Relaxed structures from a DFT study of interstitial Li at the P core of the 90° Shockley partial in GaP (F-43m)

They can include metastable forms and reference structures, such as a clean host or a free molecule. Learned potentials proposed many of the starting structures, and made any amorphous part.

The defect in the dipole's cell (Ga288LiP288, charge -2, net moment 1 μB), relaxed in r2SCAN:
577
Lattice="18.8726 -18.9398 0.0166 21.1277 18.9398 -0.0294 0 0 15.4207" pbc="T T T"
Ga 21.84 -15.378 0.012
P 21.742 -13.017 0.007
Ga 17.28 -12.24 0.009
P 10.552 -9.889 0.015
P 17.264 -9.871 0.007
Ga 19.495 -9.079 0.006
P 19.535 -6.715 0.007
P 26.126 -6.738 -0.001
Ga 28.339 -6.005 0.011
Ga 8.27 -5.879 0.013
Ga 21.764 -5.917 0.004
P 28.326 -3.672 0.011
P 21.877 -3.556 0.005
P 34.829 -3.619 0.02
P 8.184 -3.517 0.012
Ga 3.669 -2.751 0.01
Ga 17.493 -2.762 0.002
Ga 24.104 -2.751 -0.001
P 17.822 -0.412 0.002
P 24.368 -0.395 0
Ga 34.451 0.332 0.001
Ga 1.077 0.399 0.012
Ga 7.602 0.396 0.047
P 27.014 2.746 0.008
P 34.024 2.672 -0.014
P 20.324 2.756 -0.001
P 13.81 2.89 -0.007
Ga 16.002 3.608 0
Ga 22.565 3.559 0.001
P 22.678 5.922 -0.002
P 29.395 5.866 0.025
P 16.073 5.95 0.002
Ga 31.657 6.641 -0.006
Ga 18.279 6.72 -0.005
Ga 24.918 6.709 0.004
P 18.301 9.072 -0.005
P 24.954 9.076 -0.005
Ga 13.879 9.824 0.017
Ga 20.509 9.869 -0.011
Ga 27.192 9.867 0.003
P 13.852 12.165 0.049
P 20.473 12.227 -0.017
P 27.169 12.237 -0.011
Ga 16.039 12.972 0
Ga 22.686 13.022 -0.018
P 22.583 15.381 -0.026
Ga 18.122 16.168 -0.02
Ga 30.463 -2.867 0.105
P 3.322 -0.396 0.066
Ga 29.329 3.474 0.055
P 30.779 -0.567 0.193
Ga 13.386 0.59 0.235
Ga 11.164 0.59 1.296
P 11.775 -3.433 1.788
P 10.549 2.836 1.825
P 16.309 -16.181 1.927
Ga 18.524 -15.379 1.935
P 18.419 -13.018 1.933
P 25.042 -12.973 1.913
Ga 13.894 -12.278 1.939
Ga 20.636 -12.228 1.933
P 13.902 -9.883 1.931
P 20.606 -9.866 1.932
P 27.223 -9.846 1.912
Ga 16.145 -9.081 1.937
Ga 22.82 -9.068 1.932
Ga 29.447 -9.115 1.924
Ga 9.44 -9.042 1.945
P 29.442 -6.783 1.926
P 16.19 -6.705 1.941
P 22.847 -6.712 1.932
P 9.454 -6.64 1.934
Ga 18.436 -5.92 1.938
Ga 25.064 -5.933 1.928
Ga 11.711 -5.823 1.871
P 18.56 -3.555 1.945
P 25.139 -3.575 1.93
P 4.837 -3.525 1.944
Ga 20.807 -2.753 1.936
Ga 27.347 -2.799 1.937
Ga 14.124 -2.702 1.905
P 21.078 -0.396 1.944
P 27.594 -0.443 1.897
Ga 23.317 0.415 1.929
Ga 37.793 0.4 1.888
P 4.074 2.768 1.921
P 17.036 2.756 1.927
P 23.658 2.766 1.936
Ga 32.819 3.369 1.933
Ga 25.937 3.545 1.948
Ga 6.242 3.619 1.889
Ga 19.249 3.552 1.931
Ga 12.712 3.677 1.897
P 32.782 5.799 1.918
P 19.358 5.913 1.924
P 26.034 5.916 1.936
P 12.761 6.005 1.921
Ga 14.978 6.721 1.928
Ga 21.578 6.716 1.926
Ga 8.369 6.755 1.873
P 14.988 9.062 1.936
P 21.616 9.079 1.919
P 28.329 9.069 1.933
Ga 17.192 9.846 1.921
Ga 23.841 9.878 1.921
P 17.162 12.196 1.917
P 23.819 12.243 1.914
Ga 19.356 13.007 1.911
Ga 26.047 13.05 1.918
P 19.254 15.362 1.897
Ga 21.443 16.171 1.898
P 21.148 18.531 1.899
Ga 31.629 -5.963 1.989
P 31.606 -3.614 2.045
Ga 7.068 -2.681 1.977
P 33.393 -0.474 1.951
P 14.632 -0.385 1.979
Ga 4.465 0.413 1.978
Ga 16.828 0.392 1.956
P 30.463 2.618 1.994
Ga 28.298 6.676 1.959
Ga 33.827 -2.789 2.051
P 6.75 -0.324 2.098
Ga 29.844 0.291 2.14
P 11.315 -0.349 3.521
Ga 34.573 0.37 3.732
Ga 26.119 -9.099 3.845
P 12.813 -6.641 3.833
Ga 28.341 -6.065 3.85
P 28.343 -3.75 3.832
Ga 10.759 -2.644 3.767
P 36.805 -0.411 3.84
Ga 1.096 0.407 3.843
Ga 26.582 0.378 3.8
P 34.088 2.714 3.84
P 13.736 2.767 3.814
P 7.281 2.895 3.839
Ga 15.945 3.542 3.848
Ga 36.304 3.554 3.829
Ga 9.477 3.667 3.77
P 9.467 6.007 3.795
Ga 18.256 6.691 3.848
Ga 31.675 6.656 3.845
Ga 11.672 6.758 3.846
P 18.29 9.048 3.843
P 24.974 9.101 3.848
Ga 20.498 9.856 3.845
P 20.469 12.216 3.837
P 27.224 12.296 3.841
Ga 22.679 13.016 3.838
P 22.572 15.374 3.829
Ga 18.183 16.171 3.838
P 19.647 -16.174 3.864
Ga 21.851 -15.375 3.867
P 15.075 -13.021 3.862
P 21.744 -13.017 3.861
Ga 17.302 -12.228 3.862
Ga 23.947 -12.222 3.854
P 10.557 -9.879 3.868
P 17.278 -9.863 3.861
P 23.91 -9.869 3.856
Ga 19.506 -9.075 3.861
Ga 12.789 -9.037 3.851
P 26.121 -6.761 3.853
P 19.545 -6.713 3.861
Ga 15.078 -5.879 3.867
Ga 21.77 -5.914 3.86
Ga 8.343 -5.774 3.868
P 21.884 -3.554 3.862
P 34.904 -3.645 3.902
P 15.175 -3.508 3.878
P 8.366 -3.359 3.872
Ga 3.65 -2.758 3.861
Ga 24.109 -2.76 3.86
Ga 17.466 -2.744 3.873
P 3.324 -0.399 3.862
P 17.801 -0.394 3.931
P 24.364 -0.403 3.86
Ga 13.523 0.387 3.888
Ga 20.047 0.403 3.899
P 27.058 2.716 3.875
P 20.329 2.76 3.862
Ga 29.409 3.429 3.932
Ga 22.569 3.565 3.861
P 29.422 5.837 3.895
P 16.043 5.902 3.851
P 22.685 5.932 3.854
Ga 24.926 6.727 3.856
P 11.667 9.092 3.851
Ga 13.884 9.832 3.859
Ga 27.217 9.908 3.851
P 13.868 12.171 3.873
Ga 16.066 12.949 3.854
Ga 30.474 -2.894 4.002
Ga 7.737 0.59 4.098
P 29.915 -0.598 4.509
Ga 9.952 0.584 5.164
P 27.87 -0.582 5.523
P 33.545 -0.448 5.645
P 10.519 2.832 5.681
Ga 12.72 3.585 5.749
Ga 8.372 6.747 5.738
P 16.32 -16.175 5.796
Ga 18.535 -15.375 5.798
P 18.425 -13.013 5.794
P 25.04 -12.971 5.796
Ga 13.945 -12.222 5.788
Ga 20.643 -12.225 5.792
P 20.611 -9.863 5.79
P 13.926 -9.845 5.778
P 27.224 -9.848 5.775
Ga 16.166 -9.063 5.787
Ga 22.825 -9.066 5.783
Ga 29.44 -9.096 5.797
Ga 9.441 -9.038 5.793
P 29.44 -6.761 5.799
P 16.208 -6.697 5.783
P 22.855 -6.71 5.787
P 9.452 -6.639 5.794
Ga 31.653 -6.024 5.824
Ga 18.452 -5.914 5.789
Ga 25.075 -5.941 5.784
Ga 11.708 -5.823 5.779
P 18.581 -3.554 5.789
P 25.159 -3.588 5.784
P 4.815 -3.548 5.782
P 11.76 -3.43 5.778
Ga 27.38 -2.884 5.752
Ga 20.829 -2.751 5.795
Ga 33.765 -2.811 5.772
Ga 7.031 -2.695 5.782
Ga 14.079 -2.68 5.826
P 21.144 -0.398 5.807
Ga 4.309 0.405 5.823
Ga 16.662 0.403 5.846
Ga 23.38 0.418 5.804
Ga 37.85 0.412 5.758
P 4.064 2.773 5.786
P 17.009 2.756 5.785
P 23.672 2.773 5.788
Ga 19.234 3.546 5.781
Ga 32.943 3.524 5.783
Ga 6.242 3.62 5.788
Ga 25.945 3.551 5.775
P 12.748 5.942 5.762
P 19.35 5.909 5.777
P 26.038 5.921 5.782
P 32.844 5.9 5.774
Ga 14.961 6.698 5.775
Ga 21.571 6.712 5.776
Ga 28.298 6.693 5.794
P 14.982 9.044 5.779
P 21.611 9.074 5.772
P 28.328 9.081 5.779
Ga 17.194 9.82 5.773
Ga 23.836 9.871 5.772
P 17.177 12.166 5.766
P 23.811 12.233 5.765
Ga 19.366 13 5.767
Ga 26.036 13.034 5.762
P 19.282 15.358 5.762
Ga 21.468 16.177 5.766
P 21.211 18.543 5.77
P 31.629 -3.688 5.863
P 6.495 -0.379 5.855
P 14.371 -0.326 5.948
P 30.701 2.687 5.869
Ga 31.371 0.383 6.07
P 9.801 -0.371 7.37
Ga 10.407 -2.666 7.617
Ga 26.905 0.39 7.635
Ga 34.573 0.354 7.567
Ga 9.491 3.637 7.625
P 19.648 -16.172 7.732
Ga 21.849 -15.37 7.729
P 15.072 -13.018 7.722
P 21.752 -13.006 7.722
Ga 17.302 -12.224 7.723
Ga 23.947 -12.177 7.713
P 10.559 -9.863 7.726
P 17.278 -9.856 7.72
P 23.926 -9.827 7.713
Ga 12.801 -9.056 7.709
Ga 19.51 -9.067 7.719
Ga 26.142 -9.052 7.702
P 12.842 -6.676 7.688
P 19.553 -6.702 7.72
P 26.171 -6.699 7.712
Ga 8.27 -5.877 7.723
Ga 15.1 -5.903 7.713
Ga 21.784 -5.905 7.718
Ga 28.391 -5.936 7.727
P 34.877 -3.661 7.664
P 28.459 -3.573 7.723
P 8.183 -3.515 7.723
P 15.226 -3.541 7.71
P 21.917 -3.541 7.719
Ga 3.68 -2.75 7.728
Ga 17.495 -2.756 7.717
Ga 24.158 -2.742 7.716
P 17.825 -0.406 7.718
P 24.571 -0.396 7.657
P 36.79 -0.422 7.67
Ga 20.056 0.405 7.71
P 27.114 2.745 7.672
P 34.084 2.701 7.71
P 7.332 2.783 7.695
P 20.323 2.762 7.709
P 13.805 2.89 7.703
Ga 29.432 3.475 7.746
Ga 15.995 3.612 7.71
Ga 22.563 3.566 7.705
Ga 36.305 3.553 7.703
P 22.675 5.928 7.706
P 29.429 5.87 7.713
P 9.46 5.98 7.661
P 16.068 5.953 7.708
Ga 11.67 6.729 7.688
Ga 18.277 6.716 7.705
Ga 24.916 6.713 7.704
Ga 31.679 6.678 7.702
P 11.666 9.068 7.7
P 18.304 9.063 7.702
P 24.953 9.08 7.702
Ga 13.886 9.805 7.71
Ga 20.51 9.866 7.702
Ga 27.191 9.873 7.704
P 13.872 12.14 7.726
P 20.481 12.223 7.697
P 27.168 12.242 7.696
Ga 16.067 12.935 7.681
Ga 22.693 13.022 7.697
P 22.598 15.38 7.693
Ga 18.158 16.151 7.678
P 3.344 -0.395 7.793
Ga 1.11 0.408 7.753
Ga 7.6 0.397 7.759
Ga 30.696 -2.893 7.856
Ga 13.38 0.591 7.947
P 31.329 -0.603 8.276
Ga 11.16 0.589 9.008
P 33.357 -0.625 9.312
P 11.774 -3.43 9.5
P 10.547 2.835 9.536
P 25.043 -12.969 9.626
Ga 13.903 -12.265 9.649
Ga 20.642 -12.22 9.648
P 13.907 -9.874 9.643
P 20.617 -9.857 9.645
P 27.219 -9.842 9.627
Ga 16.15 -9.074 9.649
Ga 22.833 -9.053 9.644
Ga 29.435 -9.108 9.642
P 22.874 -6.695 9.644
P 9.454 -6.635 9.647
Ga 18.444 -5.914 9.647
Ga 25.095 -5.905 9.641
Ga 11.712 -5.819 9.585
P 25.212 -3.545 9.644
Ga 33.776 -2.941 9.58
Ga 14.122 -2.699 9.617
Ga 20.827 -2.745 9.639
P 21.145 -0.391 9.626
P 27.799 -0.419 9.643
Ga 23.421 0.408 9.588
Ga 37.782 0.401 9.618
P 4.077 2.77 9.638
P 17.033 2.762 9.637
P 23.681 2.766 9.616
Ga 32.818 3.411 9.631
Ga 25.958 3.535 9.613
Ga 6.244 3.622 9.603
Ga 19.247 3.558 9.64
Ga 12.71 3.675 9.608
P 32.791 5.826 9.625
P 19.356 5.918 9.637
P 26.043 5.911 9.62
P 12.76 6.002 9.632
Ga 14.977 6.718 9.638
Ga 21.577 6.717 9.635
Ga 28.299 6.693 9.637
Ga 8.368 6.758 9.586
P 14.987 9.057 9.644
P 21.615 9.08 9.633
P 28.329 9.081 9.628
Ga 17.195 9.83 9.628
Ga 23.841 9.876 9.631
P 17.169 12.175 9.615
P 23.819 12.241 9.629
Ga 19.359 12.998 9.622
Ga 26.048 13.048 9.631
P 19.264 15.355 9.607
Ga 21.45 16.171 9.612
P 21.139 18.531 9.621
P 16.315 -16.181 9.657
Ga 18.531 -15.374 9.659
P 18.423 -13.013 9.651
Ga 9.441 -9.035 9.657
P 29.433 -6.772 9.653
P 16.196 -6.699 9.652
Ga 31.655 -6.088 9.692
P 4.84 -3.527 9.662
P 18.575 -3.548 9.652
Ga 27.441 -2.768 9.664
Ga 7.07 -2.682 9.692
P 14.629 -0.383 9.689
Ga 4.475 0.414 9.703
Ga 16.823 0.397 9.665
P 30.475 2.686 9.72
P 31.639 -3.78 9.771
P 6.756 -0.324 9.816
Ga 30.04 0.348 9.968
P 11.314 -0.349 11.233
Ga 34.308 0.307 11.439
P 12.813 -6.643 11.544
P 34.894 -3.677 11.503
Ga 10.759 -2.643 11.48
P 24.419 -0.391 11.543
P 36.634 -0.428 11.477
Ga 26.658 0.411 11.532
P 34.004 2.665 11.545
P 13.738 2.768 11.524
Ga 36.252 3.512 11.545
Ga 9.478 3.665 11.482
P 9.466 6.004 11.505
Ga 16.064 12.92 11.546
P 22.565 15.372 11.547
Ga 18.158 16.166 11.525
P 19.651 -16.174 11.581
Ga 21.855 -15.37 11.582
P 15.044 -13.055 11.574
P 21.749 -13.01 11.575
Ga 17.279 -12.247 11.576
Ga 23.953 -12.208 11.567
P 10.555 -9.882 11.58
P 17.268 -9.878 11.572
P 23.923 -9.85 11.568
Ga 19.5 -9.08 11.571
Ga 26.134 -9.064 11.56
Ga 12.786 -9.041 11.565
P 19.548 -6.715 11.569
P 26.155 -6.714 11.57
Ga 28.372 -5.96 11.582
Ga 15.078 -5.881 11.577
Ga 21.775 -5.909 11.566
Ga 8.343 -5.776 11.581
P 28.439 -3.615 11.594
P 15.177 -3.509 11.585
P 21.902 -3.549 11.563
P 8.367 -3.361 11.586
Ga 3.645 -2.76 11.577
Ga 17.468 -2.743 11.575
Ga 24.133 -2.745 11.561
P 3.313 -0.401 11.578
P 17.814 -0.393 11.624
Ga 1.082 0.403 11.564
Ga 13.523 0.388 11.598
Ga 20.067 0.401 11.575
P 20.337 2.759 11.56
P 27.03 2.758 11.564
P 7.283 2.894 11.551
Ga 15.946 3.546 11.559
Ga 29.335 3.519 11.627
Ga 22.58 3.558 11.553
P 16.042 5.907 11.565
P 22.69 5.926 11.555
P 29.396 5.896 11.583
Ga 18.255 6.696 11.564
Ga 24.933 6.717 11.553
Ga 31.663 6.653 11.561
Ga 11.67 6.754 11.556
P 11.665 9.086 11.559
P 18.285 9.055 11.563
P 24.976 9.093 11.553
Ga 13.889 9.805 11.582
Ga 20.496 9.856 11.56
Ga 27.218 9.903 11.558
P 13.872 12.132 11.608
P 20.463 12.216 11.555
P 27.225 12.292 11.552
Ga 22.675 13.014 11.552
Ga 30.637 -2.839 11.692
Ga 7.742 0.589 11.812
P 31.054 -0.558 11.858
Ga 9.955 0.585 12.878
Ga 33.827 -2.901 13.393
P 33.443 -0.564 13.403
Ga 37.723 0.384 13.435
P 10.522 2.832 13.392
Ga 8.371 6.746 13.446
P 16.288 -16.192 13.497
Ga 18.512 -15.389 13.503
P 18.411 -13.025 13.503
P 25.039 -12.973 13.506
Ga 13.885 -12.285 13.499
Ga 20.632 -12.23 13.501
P 13.899 -9.89 13.487
P 20.605 -9.867 13.499
P 27.221 -9.85 13.484
Ga 16.143 -9.09 13.496
Ga 22.821 -9.062 13.492
Ga 29.435 -9.099 13.5
Ga 9.44 -9.044 13.508
P 29.433 -6.766 13.508
P 16.196 -6.717 13.491
P 22.854 -6.705 13.495
P 9.452 -6.644 13.506
Ga 18.441 -5.926 13.494
Ga 25.072 -5.916 13.492
Ga 11.708 -5.826 13.49
P 4.813 -3.553 13.493
P 18.573 -3.563 13.49
P 25.163 -3.559 13.495
P 11.762 -3.432 13.488
Ga 20.82 -2.758 13.489
Ga 27.378 -2.77 13.494
Ga 7.03 -2.697 13.493
Ga 14.082 -2.681 13.535
P 21.128 -0.404 13.493
P 27.637 -0.421 13.477
Ga 4.309 0.402 13.531
Ga 16.673 0.401 13.546
Ga 23.356 0.415 13.475
P 30.419 2.642 13.549
P 4.068 2.771 13.495
P 17.016 2.755 13.492
P 23.657 2.769 13.491
Ga 32.767 3.358 13.495
Ga 19.244 3.543 13.486
Ga 6.244 3.619 13.498
Ga 12.723 3.585 13.459
Ga 25.922 3.559 13.494
P 32.774 5.792 13.482
P 12.751 5.94 13.471
P 19.354 5.908 13.488
P 26.029 5.927 13.492
Ga 14.963 6.7 13.495
Ga 21.578 6.705 13.485
Ga 28.286 6.702 13.513
P 14.98 9.046 13.51
P 21.613 9.069 13.483
P 28.324 9.085 13.494
Ga 17.185 9.839 13.492
Ga 23.839 9.862 13.481
P 17.154 12.192 13.494
P 23.81 12.226 13.476
Ga 19.348 13.01 13.48
Ga 26.036 13.028 13.474
P 19.241 15.37 13.472
Ga 21.435 16.179 13.471
P 21.128 18.54 13.455
Ga 31.645 -6.031 13.553
P 31.633 -3.712 13.616
P 6.495 -0.381 13.565
P 14.379 -0.327 13.655
Ga 29.89 0.28 13.658
P 9.803 -0.372 15.081
Ga 10.408 -2.667 15.326
Ga 9.493 3.637 15.335
P 19.639 -16.179 15.43
P 15.047 -13.042 15.428
Ga 23.937 -12.191 15.421
P 23.908 -9.846 15.421
Ga 12.79 -9.073 15.417
Ga 26.121 -9.08 15.41
P 12.838 -6.689 15.396
Ga 15.095 -5.911 15.421
P 15.224 -3.548 15.418
Li 32.788 -1.754 15.394
P 36.718 -0.417 15.388
Ga 20.051 0.4 15.411
Ga 26.603 0.403 15.389
P 7.335 2.782 15.404
Ga 36.256 3.527 15.399
P 9.461 5.979 15.368
Ga 11.672 6.727 15.395
P 11.668 9.065 15.401
